| formula | space group | system | method | remark | result |
|---|---|---|---|---|---|
| PtSn2 | Fm-3m | on the lattice of PtAl2 | PBEsol | - | mean nearest-neighbour distance 2.553 Å; ⟨d⟩ from the Sn site to its 4 NNs 2.553 Å |
| Ca2PdO3 | Immm | on the lattice of Sr2PdO3 | PBEsol | - | mean nearest-neighbour distance 2.149 Å; ⟨d⟩ from the Ca site to its 7 NNs 2.600 Å |
| HfTaCu2 | P-6m2 | on the lattice of TiTaCu2 | r2SCAN | - | mean nearest-neighbour distance 2.726 Å; ⟨d⟩ from the Hf site to its 12 NNs 2.778 Å |
| xenotime-type lutetium arsenate | - | on the lattice of LuVO4 | PBEsol | - | mean nearest-neighbour distance 1.800 Å; ⟨d⟩ from the As site to its 4 NNs 1.708 Å |
| SrGaSiH | P3m1 | +2% biaxial strain in the (0001) plane | PBEsol | doubtful | mean nearest-neighbour distance 2.117 Å; strain along the (0001) plane normal -1.759 % |
| OsS2 | Pa-3 | on the lattice of FeS2 | PBEsol | - | mean nearest-neighbour distance 2.149 Å; ⟨d⟩ from the Os site to its 6 NNs 2.234 Å |
| ZnTe | F-43m | +1% biaxial strain in the (001) plane, other dimensions held | PBEsol | - | mean nearest-neighbour distance 2.644 Å; minimum first-shell coordination distance d_min of Te 2.644 Å; longest Te bond length in the first coordination shell 2.644 Å |
| nickel disilicide (NiSi2) | Fm-3m | -2.25% uniaxial strain along [001], other dimensions held | PBEsol | - | mean nearest-neighbour distance 2.316 Å; minimum first-shell coordination distance d_min of Si 2.316 Å; longest Si bond length in the first coordination shell 2.316 Å |
| AlTiCN | P3m1 | on the lattice of AlWCN | r2SCAN | - | mean nearest-neighbour distance 1.948 Å; ⟨d⟩ from the Ti site to its 4 NNs 2.001 Å |
| NaSnAs | P6_3mc | on the lattice of NaSnP | PBEsol | - | mean nearest-neighbour distance 2.755 Å; ⟨d⟩ from the As site to its 3 NNs 2.644 Å |
| Ru4GeSi3 | R3 | on the lattice of Co4GeSi3 | PBEsol | - | mean nearest-neighbour distance 2.298 Å; ⟨d⟩ from the Ru site to its 13 NNs 2.537 Å |
| 2H-silicon carbide | P6_3mc | +4.5% biaxial strain in the (10-10) plane, other dimensions held | PBEsol | - | mean nearest-neighbour distance 1.912 Å; minimum first-shell coordination distance d_min of Si 1.912 Å; longest Si bond length in the first coordination shell 1.976 Å |
| Al2BAs3 | P3m1 | +3.6% shear strain between [1-100] and [0001] | PBEsol | - | mean nearest-neighbour distance 2.264 Å; minimum first-shell coordination distance d_min of Al 2.385 Å; longest Al bond length in the first coordination shell 2.467 Å |
| tetragonal zinc fluoride | - | - | PBEsol | doubtful | mean nearest-neighbour distance 2.028 Å |
| titanium diantimonide (TiSb2) | I4/mcm | +1.5% biaxial strain in the (001) plane, other dimensions held | PBEsol | - | mean nearest-neighbour distance 2.892 Å; minimum first-shell coordination distance d_min of Sb 2.909 Å; longest Sb bond length in the first coordination shell 2.927 Å |
| GaAl3As4 | P-43m | on the lattice of InAl3As4 | PBEsol | - | mean nearest-neighbour distance 2.501 Å; ⟨d⟩ from the Ga site to its 4 NNs 2.509 Å |
| hafnium diboride (HfB2) | P6/mmm | on the lattice of AlB2 | PBEsol | - | mean nearest-neighbour distance 1.946 Å; ⟨d⟩ from the Hf site to its 12 NNs 2.377 Å |
| rock-salt cadmium oxide | - | +2.4% uniaxial strain along [111], other dimensions held | r2SCAN | - | mean nearest-neighbour distance 2.372 Å; minimum first-shell coordination distance d_min of Cd 2.372 Å; longest Cd bond length in the first coordination shell 2.372 Å |
| RuNiAl2 | P4/mmm | on the lattice of RuNiSi2 | PBEsol | - | mean nearest-neighbour distance 2.472 Å; ⟨d⟩ from the Al site to its 14 NNs 2.641 Å |
| hexagonal close-packed osmium | - | +1.6% biaxial strain in the (0001) plane, other dimensions held | PBEsol | - | mean nearest-neighbour distance 2.684 Å; minimum first-shell coordination distance d_min of Os 2.684 Å; longest Os bond length in the first coordination shell 2.772 Å |
| Cu3Au-type PtCu3 | - | +2.4% uniaxial strain along [001], other dimensions held | PBEsol | - | mean nearest-neighbour distance 2.594 Å; minimum first-shell coordination distance d_min of Pt 2.594 Å; longest Pt bond length in the first coordination shell 2.625 Å |
| Ti2PtAl | P3m1 | on the lattice of Ti2CuAl | r2SCAN | - | mean nearest-neighbour distance 2.687 Å; ⟨d⟩ from the Pt site to its 12 NNs 2.769 Å |
| Ti3Ni2 | P-3m1 | on the lattice of Al3Ni2 | PBEsol | - | mean nearest-neighbour distance 2.416 Å; mean first-shell distance ⟨R⟩ for the Ti site 2.605 Å |
| AgMgPdSn | F-43m | on the lattice of LiMgPdSn | PBEsol | - | mean nearest-neighbour distance 2.783 Å; ⟨d⟩ from the Ag site to its 8 NNs 2.783 Å |
| LiBeAs | P4/nmm | on the lattice of LiBeP | PBEsol | - | mean nearest-neighbour distance 2.361 Å; ⟨d⟩ from the As site to its 4 NNs 2.276 Å |
| HfNi2 | Fd-3m | on the lattice of HfW2 | PBEsol | - | mean nearest-neighbour distance 2.820 Å; ⟨d⟩ from the Ni site to its 6 NNs 2.667 Å |
| InPd | P-6m2 | on the lattice of LiPd | PBEsol | - | mean nearest-neighbour distance 2.609 Å; ⟨d⟩ from the In site to its 12 NNs 2.675 Å |
| AgRhO2 | R-3m | on the lattice of NaRhO2 | r2SCAN | - | mean nearest-neighbour distance 2.131 Å; ⟨d⟩ from the Ag site to its 6 NNs 2.401 Å |
| HfSnSe4 | I-4 | on the lattice of HfSnS4 | PBEsol | - | mean nearest-neighbour distance 2.511 Å; ⟨d⟩ from the Se site to its 2 NNs 2.526 Å |
| LuTl3 | Pm-3m | on the lattice of LuIn3 | PBEsol | - | mean nearest-neighbour distance 3.199 Å; ⟨d⟩ from the Tl site to its 12 NNs 3.199 Å |
| B3 aluminum arsenide | - | +1.5% biaxial strain in the (110) plane, other dimensions held | PBEsol | - | mean nearest-neighbour distance 2.478 Å; minimum first-shell coordination distance d_min of As 2.478 Å; longest As bond length in the first coordination shell 2.489 Å |
| TaW2 | I4/mmm | on the lattice of TaNi2 | PBEsol | - | mean nearest-neighbour distance 2.566 Å; ⟨d⟩ from the W site to its 10 NNs 2.574 Å |